Computed values

r²SCAN+rVV10 run on magnesium orthosilicate (Mg₂SiO₄) [Cmc2₁], Nb(Si) center, 1/6 substitution finished: net spin moment of the cell = 1 μB, largest spin moment on one atom = 0.457 μB
GGA-PBEsol run on Rb5SrK2Zn4Ge4 [Cm], far pair (remark: doubtful) finished: net spin moment of the cell = 0.249 μB, largest spin moment on one atom = 0.007 μB
r²SCAN+D3(BJ) run on La₃Zn₂Ga [Cmmm] finished: density of states within about 0.2 eV of the Fermi level = 1.034 states/eV per atom
PBEsol+D3(BJ) run on MgCd₂Zn₂Se₅ [R3m], V(Se)⁰ center (next to 1 Cd and 3 Mg), 40-atom cell, chemical potentials of the pure elements (remark: doubtful: it includes the strain energy of another functional's geometry) finished: defect formation energy = 3.6 eV
r²SCAN run on Mg2GeO4 [Fd-3m], Cd substituting for Ge, 1 in 8 finished: substitution energy = 6.8 eV
r²SCAN run on (110)-oriented VAu₃ surface [P4/nmm], 6.6 Å thick (remark: doubtful) finished: net moment = 0.3 μB/atom
PET-OMat-S (machine-learned potential) run on Pd₆AgBi [P4/mmm] finished: volume = 17 Å³/atom
HSE run on SrMnSi [P4/nmm] finished: density of states within about 0.2 eV of the Fermi level = 0.422 states/eV per atom, spin polarisation near the Fermi level = -4.12 %, largest spin moment on one atom = 3.510 μB
r²SCAN+D3(BJ) run on vanadium ditelluride (VTe₂) [R3m], 2D slab, 3 monolayers finished: net moment = 0.3 μB/atom
r²SCAN run on TiW [R3], Hᵢ⁰ center, 32-atom simulation cell finished: largest shift of a host atom = 0.031 Å
BEEF-vdW run on Sc₃Ge₂ [R-3], Ta(Sc) center (13-fold site), 1/18 substitution (remark: doubtful: it includes the strain energy of another functional's geometry) finished: substitution energy = 1.2 eV
PBEsol+DMFT run on CrIr2Rh [I-4m2], neutral Cr-on-Rh antisite, 32-atom cell finished: largest lasting moment of a d shell in the paramagnet = 1.276 μB, largest instantaneous moment of a d shell = 2.392 μB
GGA-PBEsol run on La2CrAl3 [P63/mmc], (10-10) surface, 9.9 Å film finished: work function = 2.9 eV
DFT-LDA run on Mo₅Se₈Te₂ [Cm], 2D slab, number of layers: 1 finished: electron affinity = 3.9 eV
r²SCAN run on Pt₄PdNi₃Ge₈ [Cm], Cu(Ni) center (site 3 of 3), 1/6 substitution finished: lattice constant a = 11.18 Å, lattice constant b = 7.235 Å, lattice constant c = 6.072 Å, mean distance from the doped site to its 6 nearest neighbours = 2.515 Å, change in volume per atom = 0.764 %
r²SCAN+rVV10 run on Rb₂MgMnF₆ [Fm-3m], Ca(Mg) center, 1/4 substitution finished: net spin moment of the cell = 20 μB, largest spin moment on one atom = 4.446 μB